| Crystal | Space group | Case | Method | Remark | Result |
|---|---|---|---|---|---|
| cubic indium(III) arsenide | F-43m, No. 216 | tin replacing indium at the intrinsic stacking fault on the (111) plane, charge +1 | r2SCAN (VASP) | not checked against measurements; uncertain by about 0.005 eV from the potential step across the fault | segregation energy (on the site nearest the fault plane, negative if bound, from the side of the polar fault on which the guest's energy is lower) 0.016 eV; segregation energy (on the lowest site near the fault, negative if bound, from the side of the polar fault on which the guest's energy is lower) 0.002 eV |
| tetragonal (P42/nmc) HfO2 | - | clamped to the polar phase's (101) plane at +1% biaxial strain, in its own lowest orientation | HSE06 on r2SCAN+rVV10 geometries | not checked against measurements | computed band gap 6.38 eV |
| amorphous In₂O₃ | - | In atom (with a share of the trapped electrons; neighbours O at 2.16, 2.19, 2.24, 2.28 and 2.36 Å; nearest metal In at 3.07 Å; 1.8 Å from the defect) at an O vacancy (charge 0; the missing O was bonded to 4 In; nearest metals In at 1.6 Å, In at 1.8 Å, In at 2.4 Å, In at 2.5 Å and In at 3.7 Å) | HSE06 on r2SCAN geometries | such values missed their lab check, which had only other elements; a learned potential made the glass | quadrupole coupling C_Q of ¹¹⁵In 143 MHz; field-gradient asymmetry η 0.63 |
| β-Si₃N₄ (0001) surface without adsorbates | - | C atom (in CH3; bonded to 3 H, and to Si of the surface) of reacted CH4 (split into CH3 (on Si) and H (on N)), coverage 0.67 per nm² | r2SCAN ΔSCF on r2SCAN+rVV10 geometries | its lab check passed, but had no case like this; the surface is metastable, as it has a lower form; other products may be lower | core-level C 1s binding energy (from the vacuum level of the adsorbate-free surface, calibrated to one measured line) 289.08 eV |
| uncovered (111) face of CoSi₂ with a terminal silicon–cobalt–silicon trilayer | - | surface Co atom (bonded to 7 Si, and to S of the adsorbate; 0.7 Å below the adsorbate-free surface's top heavy atom) beside reacted SOCl2 (split into OS (on Co and Si) and 2 × Cl (on Co and Si)), coverage 0.91 per nm² | r2SCAN+rVV10 | other products may be lower | shortest bond length Co-Si 2.26 Å; longest bond length Co-Si 2.36 Å; bond length Co-S (to the adsorbate) 2.17 Å |
| α-cristobalite SiO2(101) with 4.9 single silanols per nm² | - | surface O atom (bonded to Si, and to Si of the adsorbate; 0.1 Å above the adsorbate-free surface's top heavy atom) beside the adsorbed product of the step O-Si(SiCl3)Cl2* + H2O → O-Si(SiCl3)Cl(OH)* + HCl (earlier: Si2Cl6 binds at O-H and loses Cl as HCl; SiCl3 = trichlorosilyl), coverage 0.61 per nm² | PBEsol ΔSCF on r2SCAN+rVV10 geometries | its lab check passed, but had no case like this; the product may have lower forms | core-level O 1s binding energy (from the vacuum level of the adsorbate-free surface, calibrated to one measured line) 538.06 eV; core-level O 1s binding-energy shift (relative to the substrate's own line) 0.12 eV |
| gaseous CoO(OH)2 | - | name: dihydroxooxocobalt | ωB97M-V//ωB97X-D3(BJ) | - | ground-state spin multiplicity 4 |
| HCl-induced splitting of the Si–N bond in a water-solvated silicon nitride cluster (Si(NH₂)₂(OH)-NHSiH₃) | - | 3 further explicit waters, etchant at 1 mol/L, its parts already together, associative path | DLPNO-CCSD(T)/CBS//B3LYP-D4 plus ωB97M-V/SMD solvation | this method missed its lab check | Gibbs energy of the third intermediate relative to the separated reactants (adduct, 25 °C) 3.1 kJ/mol; Gibbs energy of the fourth transition state relative to the separated reactants (Si-N breaks and Si-Cl breaks, 25 °C) 15.9 kJ/mol; Gibbs energy of the product complex relative to the separated reactants (25 °C) -45.5 kJ/mol |
| splitting of NiF(OH)⁺ in vacuum into neutral NiF and the OH cation | - | - | ωB97M-V//ωB97X-D3(BJ) | not checked against measurements | dissociation energy at 0 K 5.95 eV |
| amorphous InGaZnO4 | - | H atom (of a hydroxyl; nearest O at 0.989 and 1.69 Å; its O has Zn at 2.02 Å (which has 5 O), Zn at 2.14 Å (4 O), In at 2.40 Å (6 O)) at interstitial H (charge -1; as a hydroxyl; nearest metals Zn at 2.4 Å, Zn at 2.4 Å, Zn at 2.5 Å, In at 2.7 Å and Ga at 2.8 Å) | r2SCAN meta-GGA | such values missed their lab check, which had only other elements; a learned potential made the glass; metals trap two of the electrons, and in HSE06 such forms are almost never as stable as charge +1; includes a lasting rearrangement of the glass | quadrupole coupling C_Q of ²H 0.218 MHz; field-gradient asymmetry η 0.04 |
| amorphous oxide with a metal composition of In:Ga:Zn = 3:2:1 | - | Ga atom (bonded to 4 O; 2.81 Å from the defect) at an O vacancy holding one H (charge -1; as H on metal; the missing O was bonded to 2 In and 1 Zn; nearest metals In at 2.0 Å, Zn at 2.3 Å, In at 2.5 Å, Ga at 2.8 Å and Ga at 3.4 Å) | r2SCAN meta-GGA | such values missed their lab check; a learned potential made the glass; it may ionize in a larger cell; metals trap two of the electrons, and in HSE06 such forms are almost never as stable as charge +1 | quadrupole coupling C_Q of ⁷¹Ga -17.3 MHz; field-gradient asymmetry η 0.33 |
| gas-phase dissociative attachment (e + RhO(OH) → OH + RhO⁻) | - | - | B2GP-PLYP-D3(BJ)//ωB97X-D3(BJ) | not checked against measurements | thermochemical threshold energy at 0 K 1.61 eV |